DFT results

Zr(NEtMe)4 adsorbed on Si(100)-(2×1), with one OH and one H on each dimer, and every OH on the same side of the row (coverage 0.42 per nm², reacted: ZrC12H33N4 (with H from the surface, on O)) was studied in rev-vdW-DF2//r²SCAN+rVV10 (remark: not checked against measurements; other products may be lower), where its reactive adsorption energy from the gas (negative if exothermic) equals -2.30 eV. AlMe3 adsorbed on amorphous Al2O3 with 7.2 F per nm² (coverage 0.90 per nm², reacted: split into AlC2H6 (on F) and CH3 (on Al), 1 Al-C bond opened) was studied in r²SCAN+rVV10 (remark: not checked against measurements; one small patch, and a learned potential made the glass; counts from the monomer, though the vapour can be largely dimers; the surface is metastable, as it has a lower form; other products may be lower), where its reactive adsorption energy from the gas (negative if exothermic) equals -2.04 eV. HfCp(NMe2)3 adsorbed on α-quartz SiO2(0001) with 9.7 geminal silanols per nm² (coverage 0.70 per nm², reacted: HfC11H25N3 (with H2 from the surface, on O)) was studied in RPBE-D3//r²SCAN+rVV10 (remark: the same calculation in r2SCAN+rVV10 missed its lab check; other products may be lower), where its reactive adsorption energy from the gas (negative if exothermic) equals -1.86 eV. Within RPBE-D3//r²SCAN+rVV10, BCl3 on clean monoclinic HfO2(001) (coverage 0.95 per nm², reacted: split into BCl2 (on Hf and O) and Cl (on Hf), 1 B-Cl bond opened) (remark: not checked against measurements; the surface is metastable, as it has a lower form; other products may be lower) is found to have a reactive adsorption energy from the gas (negative if exothermic) of -3.38 eV. Within rev-vdW-DF2//r²SCAN+rVV10, hexafluoroacetylacetone (enol) adsorbed on Si0.5Ge0.5(100)-(2×1), with one H on each dimer atom (coverage 0.82 per nm², reacted: C5H3O2F6 (with H from the surface, on Si)) (remark: not checked against measurements; one random arrangement of the alloy; other products may be lower) is found to have a reactive adsorption energy from the gas (negative if exothermic) of -1.50 eV. Within rev-vdW-DF2, SF4 adsorbed on bare Mo(110) (coverage 0.89 per nm², reacted: split into S (on Mo) and 4 × F (on Mo), 4 S-F bonds opened) (remark: the same calculation in r2SCAN+rVV10 missed its lab check; other products may be lower) is found to have a reactive adsorption energy from the gas (negative if exothermic) of -11.19 eV. SiH3(ads) on bare cubic-phase TaN(100), distorted (coverage 0.65 per nm², reacted: split into SiH (on N and Ta) and 2 × H (on Ta), 2 Si-H bonds opened) was studied in r²SCAN+rVV10 (remark: this method missed its lab check; the thin slab distorts; the surface is metastable, as it has a lower form; other products may be lower), where its reactive adsorption energy from the gas (negative if exothermic) equals -3.53 eV. Within r²SCAN+rVV10, AlMe2Cl adsorbed on fluorinated wurtzite ZnO(0001), with 5.6 bridging F per nm² (coverage 0.92 per nm², reacted: split into AlC2H6 (on F and Zn) and Cl (on Zn), 1 Al-Cl bond opened) (remark: not checked against measurements; the slab has an unscreened polarization field; counts from the monomer, though the vapour can be largely dimers; other products may be lower) is found to have a reactive adsorption energy from the gas (negative if exothermic) of -3.56 eV.